At the r²SCAN level, ordered Zr₀.₂₅Ti₀.₇₅Pd₃ (P4/mmm) shows an atomic volume of 15.1 Å^3/atom.

According to r²SCAN+U, Co₃Mn₃Ti₂O₁₆ (Cm) has an atomic volume of 10.2 Å^3/atom.

At the r²SCAN+rVV10 level, RbTlHfSe₃ (P2₁/m) shows an atomic volume of 29.1 Å^3/atom.

According to r²SCAN, NbNiPt5 (P4/mmm) has an atomic volume of 15.6 Å^3/atom.

According to r²SCAN, CoNiGe (Pnma) has an atomic volume of 11.5 Å^3/atom.

According to r²SCAN, BaCaP₄O₁₂ (P2₁/c) has an atomic volume of 14.2 Å^3/atom.

At the r²SCAN level, Ca₄AlSi₃ (Pmm2) shows an atomic volume of 24.9 Å^3/atom.

According to r²SCAN+U+rVV10, MgMnBr₆ (P3̄1m) has an atomic volume of 28.7 Å^3/atom.

At the r²SCAN level, Mn₃Ni (Pmmn) shows an atomic volume of 13.1 Å^3/atom.

According to r²SCAN, Sc₂AgZn (Pmma) has an atomic volume of 19.2 Å^3/atom.

At the r²SCAN+U+rVV10 level, CrVI6 (C2/c) shows an atomic volume of 34.9 Å^3/atom.

According to r²SCAN+rVV10, YInBi₂ (P4/mmm) has an atomic volume of 27.9 Å^3/atom.